Simulation summary

Within PET-OMAD-S (machine-learned potential), HfIn3Pt3Zr2 (Amm2) is found to have a minimum optical phonon frequency ω_min at the Γ point (imaginary modes negative) of 69.67 cm⁻¹. Within PET-OMAD-S (machine-learned potential), ordered In0.5Ga0.5P0.25As0.75 (R3m) is found to have a minimum optical phonon frequency ω_min at the Γ point (imaginary modes negative) of 35.51 cm⁻¹.